Compound, Theory, Remark, Formation energy when neutral (from solid Se and α-S) [eV]
Se on S's site beside a vacancy of S in the same plane in free-standing monolayer 2H-WS2, r²SCAN+rVV10, not checked against measurements, 3.54